Simulation summary

HSE06 run on tetragonal perovskite barium titanate, gold substituting for barium (remark: the perfect host is probably unstable at 0 K) finished: d_NN(Au–O) at q = +1 = 1.98 angstrom, Au displacement from the ideal lattice site, charge state +1 = 1.48 angstrom, d_NN(Au–O) at q = -1 = 2.59 angstrom, Au displacement from the ideal lattice site, charge state -1 = 0.28 angstrom
DD-RSH-CAM run on cubic scandium oxide, interstitial gold atom finished: d_NN(Au–O) at q = +5 = 1.97 angstrom, d_NN(Au–O) at q = +4 = 1.99 angstrom, d_NN(Au–O) at q = +3 = 1.99 angstrom, d_NN(Au–O) at q = +2 = 2.03 angstrom, d_NN(Au–O) at q = +1 = 1.99 angstrom, d_NN(Au–O) at q = -1 = 2.28 angstrom
DD-RSH-CAM run on hexagonal lanthanum oxide (space group P-3m1), gold substituting for lanthanum finished: d_NN(Au–O) at q = +4 = 2.02 angstrom, Au displacement from the ideal lattice site, charge state +4 = 0.21 angstrom, d_NN(Au–O) at q = +3 = 1.97 angstrom, Au displacement from the ideal lattice site, charge state +3 = 1.12 angstrom, d_NN(Au–O) at q = +2 = 1.97 angstrom, Au displacement from the ideal lattice site, charge state +2 = 1.07 angstrom